According to r²SCAN, CaPd₅Si (space group No. 123) has a total magnetic moment per atom of 0.00 μ_B/atom.